* reactant complex (RC) for AlH(CH3)2 + (CH3)2NNH2 → Al(CH3N(CH3)NH)(CH3)2 + H2 (protolysis, gas phase), singlet: ωB97X-D3(BJ) r(Al–H) of the scissile bond 1.62 Å, Al-H Mayer bond order (bond broken by the reaction) 0.91, r(H–N) of the scissile bond 1.02 Å, H-N Mayer bond order (bond broken by the reaction) 0.97, r_Al–N (bond formed during the reaction) 2.08 Å, Mayer bond order (MBO) of the Al–N bond created during the reaction 0.46
* gas-phase SiH2I2···AlI3 adduct formed prior to ligand exchange to SiHI3 and AlHI2, singlet: ωB97X-D3(BJ) r_Al–H (bond formed during the reaction) 3.40 Å, Mayer bond order (MBO) of the Al–H bond created during the reaction 0.00
* protolytic ligand substitution of AlH(CH3)2(g) with HN(CH3)2(g) that produces Al(N(CH3)2)(CH3)2(g) and releases H2(g): ωB97X-D3(BJ) Al–H interatomic distance for the bond that reacts in the first reactant 1.59 Å, Mayer bond index for the Al-H bond that reacts in the first reactant 0.94, Hirshfeld atomic charge on aluminum in reactant 1 0.55 e, length of the reacting H–N bond in the second reactant 1.01 Å, Mayer bond order of the reacting H-N bond in the second reactant 0.98